compound, system, method, remark, sum of the two in-plane components of the infrared intensity per cell [km/mol]
alpha-cristobalite SiO2 (101) surface carrying 4.9 × 10¹⁴ single silanols/cm², "band of the symmetric Si-C stretch of CH3 bonded to Si (mixed with the symmetric Si-O stretch of O bonded to two Si; one mode per cell) at the reacting site before the step O-SiMe3* + Sn(NMe2)4 → O-Sn(NMe2)3* + SiMe3(NMe2) (earlier: SiMe3(NMe2) binds at O-H and loses NMe2 as HNMe2), lateral cell size 1.6 nm²", PBEsol, "not checked against measurements; less sure, as it couples to atoms that were held; rough, from few k-points", 2.2